Calculated properties

In3Al2N5 [C2]; DFT (r2SCAN); magnetic moment per atom 0.00 μ_B/atom
Ba2FeCrO5 [P-3m1]; r²SCAN+U; magnetic moment per atom 0.00 μ_B/atom
CoAlO3 [R32]; r²SCAN+U; magnetic moment per atom 0.00 μ_B/atom
FeNi [R-3m]; DFT (r2SCAN); magnetic moment per atom 1.76 μ_B/atom; vs experiment: Fe0.5Ni0.5 (alloy, Fm-3m): saturation moment per atom 1.56 μB (single crystal, 300 K, disordered, volume magnetization)
Sn2GeO4 [P2_1/c]; r²SCAN+rVV10; magnetic moment per atom 0.00 μ_B/atom
CaZnZrS4 [P4_122]; DFT (r2SCAN); magnetic moment per atom 0.00 μ_B/atom
Ti3SiO6 [P-1]; r²SCAN+U; magnetic moment per atom 0.00 μ_B/atom
HfO(NO3)2 [R-3]; r²SCAN+rVV10; magnetic moment per atom 0.00 μ_B/atom
Al4Ge3 [Pnnm]; DFT (r2SCAN); magnetic moment per atom 0.00 μ_B/atom
BaPd5Bi3 [Cmcm]; DFT (r2SCAN); magnetic moment per atom 0.00 μ_B/atom
Li5CaF7 [Cmcm]; DFT (r2SCAN); magnetic moment per atom 0.00 μ_B/atom
BaCu6Ga6 [P4/mbm]; DFT (r2SCAN); magnetic moment per atom 0.00 μ_B/atom
Ba2MgSe4 [C222]; r²SCAN+rVV10; magnetic moment per atom 0.00 μ_B/atom
Ca5CAs2 [P2_1/m]; DFT (r2SCAN) (remark: the magnetic order is undecided); magnetic moment per atom 0.01 μ_B/atom
Mn2Ga3 [P4/mmm]; DFT (r2SCAN); magnetic moment per atom 0.00 μ_B/atom
CrAgIn8 [R-3m]; DFT (r2SCAN) (remark: the magnetic order is undecided); magnetic moment per atom 0.00 μ_B/atom
In7Ge3 [P-3m1]; DFT (r2SCAN); magnetic moment per atom 0.00 μ_B/atom
quartz (SiO2) [P3_121]; r²SCAN+U; magnetic moment per atom 0.00 μ_B/atom
Mn2CoZn [P4/mmm]; DFT (r2SCAN); magnetic moment per atom 2.08 μ_B/atom
tetragonal LiYO2 [I4_1/amd]; DFT (r2SCAN); magnetic moment per atom 0.00 μ_B/atom
La2ZnNiS6 [P4/mnc]; r²SCAN+rVV10; magnetic moment per atom 0.00 μ_B/atom
ZrTi2Nb [Pmm2]; DFT (r2SCAN); magnetic moment per atom 0.00 μ_B/atom
olivine-type MgCoSiO4; r²SCAN+U; magnetic moment per atom 0.00 μ_B/atom
ScNbF7 [Imma]; HSE06+D3 (remark: the magnetic order is undecided); magnetic moment per atom 0.00 μ_B/atom
Mg2HfCrC2N2 [P6_3/mmc]; DFT (r2SCAN); magnetic moment per atom 0.00 μ_B/atom
Gd2NbO5 [P21/c]; DFT (r2SCAN); magnetic moment per atom 0.00 μ_B/atom
CuGe2O5 [I4/mcm]; DFT (r2SCAN); magnetic moment per atom 0.00 μ_B/atom
manganotapiolite (MnTa2O6); r²SCAN+U; magnetic moment per atom 0.00 μ_B/atom
CuAl2Sn2P5 [I4/mmm]; r²SCAN+rVV10; magnetic moment per atom 0.00 μ_B/atom
BaCa2LaMnFeNb2O12 [Cc]; r²SCANh; magnetic moment per atom 0.00 μ_B/atom
CaF2-type PtGa2; DFT (r2SCAN); magnetic moment per atom 0.00 μ_B/atom
Sr3AlWN5 [P1]; DFT (r2SCAN); magnetic moment per atom 0.00 μ_B/atom